Within ωB97X-D3(BJ), gaseous TaO(NH2)3⁻ (doublet, anion of: triamidooxotantalum) (remark: the ion is at best metastable) is found to have a zero-point vibrational energy (ZPVE) of 2.076 eV.